We ran HSE06 on Ba at the Ge position in cristobalite-like germanium(IV) selenide [I-42d] (remark: this charge state isn't settled) and found that its nearest-neighbor Ba-Se distance (charge state +2) is 3.19 Å, its magnitude of the Ba displacement from its lattice site for defect charge +2 is 2.19 Å, its nearest-neighbor Ba-Se distance (charge state +1) is 3.09 Å, its magnitude of the Ba displacement from its lattice site for defect charge +1 is 2.68 Å, its nearest-neighbor Ba-Se distance (charge state 0) is 3.00 Å and its magnitude of the Ba displacement from its lattice site for defect charge 0 is 3.03 Å.